GaNiSe$_2$ in P$\bar{4}$m2, at p = 1.5 GPa / DFT (r2SCAN) / electronic density of states near the Fermi level (within about 0.2 eV): 0.659 states/eV per atom / Fermi velocity averaged over the Fermi surface: 2.961 10⁵ m/s
AlHf$_4$C$_2$As in P$\bar{6}$m2, lattice fixed to that of Hf$_4$SnC$_2$As / rMGGAC / electronic density of states near the Fermi level (within about 0.2 eV): 0.373 states/eV per atom
Ga$_4$InAlCu$_2$La$_2$ in Pmm2, (100) biaxial strain, ε = -1.5% / hybrid DFT (HSE06) / electronic density of states near the Fermi level (within about 0.2 eV): 0.226 states/eV per atom / strain energy: 5.056 meV/atom / ⟨σ$_∥$⟩ (tension positive): -2.684 GPa
Ti6CoPd in Pm-3 / HSE12s / electronic density of states near the Fermi level (within about 0.2 eV): 0.998 states/eV per atom
TaSSe in R3m / DFT (LDA) / electronic density of states near the Fermi level (within about 0.2 eV): 0.784 states/eV per atom / Fermi velocity averaged over the Fermi surface: 2.650 10⁵ m/s
SrCd2Sn2 in P21/m / hybrid DFT (HSE06) / electronic density of states near the Fermi level (within about 0.2 eV): 0.165 states/eV per atom
SnZnTi in P6$_3$/mmc / hybrid DFT (HSE06) / electronic density of states near the Fermi level (within about 0.2 eV): 0.380 states/eV per atom / spin polarisation in the vicinity of the Fermi level: 34.22 % / highest spin magnetic moment among all atomic sites: 1.108 μB
Fe$_2$Ba$_3$O$_5$ in Immm / DFT (r2SCAN) / electronic density of states near the Fermi level (within about 0.2 eV): 0.183 states/eV per atom / spin polarisation in the vicinity of the Fermi level: -21.21 % / highest spin magnetic moment among all atomic sites: 3.485 μB
SnNiCo$_2$ in P4/mmm, lattice fixed to that of Pd$_2$NiSn / DFT (r2SCAN) / electronic density of states near the Fermi level (within about 0.2 eV): 0.534 states/eV per atom / Fermi velocity averaged over the Fermi surface: 4.232 10⁵ m/s / spin polarisation in the vicinity of the Fermi level: -16.79 % / highest spin magnetic moment among all atomic sites: 1.832 μB
Pt2Si in I4/mmm, -2% uniaxial strain along [110] / hybrid DFT (HSE06) / electronic density of states near the Fermi level (within about 0.2 eV): 0.196 states/eV per atom / Fermi velocity averaged over the Fermi surface: 13.17 10⁵ m/s / strain energy: 9.127 meV/atom / axial stress under uniaxial loading (tensile positive): -9.121 GPa
LaBaC in P4/nmm, lattice fixed to that of BaLaO / DFT-PBEsol (remark: doubtful: it relaxed to a cell whose proportions differ from the given one's by over 8%) / electronic density of states near the Fermi level (within about 0.2 eV): 1.033 states/eV per atom
In$_3$Co$_4$Y$_2$ in P$\bar{3}$m1 / DFT-PBEsol / electronic density of states near the Fermi level (within about 0.2 eV): 0.426 states/eV per atom / spin polarisation in the vicinity of the Fermi level: 43.84 % / highest spin magnetic moment among all atomic sites: 1.065 μB
Co$_3$Ir$_2$ in I4/mmm / MVS / electronic density of states near the Fermi level (within about 0.2 eV): 0.975 states/eV per atom / spin polarisation in the vicinity of the Fermi level: -48.87 % / highest spin magnetic moment among all atomic sites: 1.957 μB
Ni$_3$PtFe$_3$Mn in Imm2 / DFT (r2SCAN) / electronic density of states near the Fermi level (within about 0.2 eV): 0.606 states/eV per atom / spin polarisation in the vicinity of the Fermi level: -55.22 % / highest spin magnetic moment among all atomic sites: 3.693 μB
Sr2AuCuP2 in P-6m2 / WC / electronic density of states near the Fermi level (within about 0.2 eV): 0.164 states/eV per atom
In3Ga2As5 in P4/mmm, on the lattice of In3Ga2Sb5 / DFT-PBEsol (remark: doubtful) / electronic density of states near the Fermi level (within about 0.2 eV): 0.398 states/eV per atom
TaCo in Pm-3m, -2% biaxial strain in the (001) plane / DFT (r2SCAN) (remark: not the ground state) / electronic density of states near the Fermi level (within about 0.2 eV): 0.331 states/eV per atom / Fermi velocity averaged over the Fermi surface: 4.719 10⁵ m/s / spin polarisation in the vicinity of the Fermi level: 39.97 % / highest spin magnetic moment among all atomic sites: 1.662 μB
AlCu$_2$Co$_2$Ni in Imm2 / DFT (r2SCAN) / electronic density of states near the Fermi level (within about 0.2 eV): 0.563 states/eV per atom / spin polarisation in the vicinity of the Fermi level: -44.82 % / highest spin magnetic moment among all atomic sites: 1.800 μB
Pt$_7$Ge in Fm$\bar{3}$m / SCAN / electronic density of states near the Fermi level (within about 0.2 eV): 0.989 states/eV per atom
TaTi$_3$C$_2$N$_2$ in R$\bar{3}$m, (10$\bar{1}$0) biaxial strain, ε = +1.5% / SG4 / electronic density of states near the Fermi level (within about 0.2 eV): 0.355 states/eV per atom
lanthanum monoantimonide in Pm$\bar{3}$m, lattice fixed to that of LaAs / r²SCAN+rVV10 / electronic density of states near the Fermi level (within about 0.2 eV): 0.646 states/eV per atom / Fermi velocity averaged over the Fermi surface: 4.006 10⁵ m/s
WNb$_2$Ge$_2$ in P4/mbm / SOGGA / electronic density of states near the Fermi level (within about 0.2 eV): 0.592 states/eV per atom
NbV4Au5 in P4/mmm / BEEF-vdW / electronic density of states near the Fermi level (within about 0.2 eV): 1.275 states/eV per atom
PtRh$_5$ in P$\bar{6}$2m / DFT (LDA) / electronic density of states near the Fermi level (within about 0.2 eV): 1.784 states/eV per atom
Mo3Rh4Co in Cmm2 / DFT (LDA) / electronic density of states near the Fermi level (within about 0.2 eV): 1.110 states/eV per atom
Au7Ni2 in P-31m / HSEsol+SOC / electronic density of states near the Fermi level (within about 0.2 eV): 0.385 states/eV per atom
ZnHf in P4/nmm / HSEsol / electronic density of states near the Fermi level (within about 0.2 eV): 0.427 states/eV per atom / Fermi velocity averaged over the Fermi surface: 5.748 10⁵ m/s
Hf3Nb2N5 in C2/m / LAK / electronic density of states near the Fermi level (within about 0.2 eV): 0.280 states/eV per atom
La2PdAs2 in P63/mmc, at 1 GPa / DFT (r2SCAN) / electronic density of states near the Fermi level (within about 0.2 eV): 0.178 states/eV per atom
ZnRh$_2$Hf$_2$ in Immm, lattice fixed to that of Hf$_2$Co$_2$Zn / DFT-PBEsol / electronic density of states near the Fermi level (within about 0.2 eV): 0.748 states/eV per atom
Mn$_4$WTa$_5$ in P4/mmm, at p = 6 GPa / hybrid DFT (HSE06) / electronic density of states near the Fermi level (within about 0.2 eV): 0.349 states/eV per atom
Sn$_2$MnZr$_6$ in P$\bar{6}$2m / hybrid DFT (HSE06) / electronic density of states near the Fermi level (within about 0.2 eV): 0.814 states/eV per atom